AuLiGa intermetallic (space group F-43m, no. 216), copper-for-lithium substitution, 12.5% Cu by DFT-PBEsol → unit-cell edge length a 5.991 Å, average distance from the dopant site to its 4 nearest neighbors 2.572 Å, change in average atomic volume -0.900 %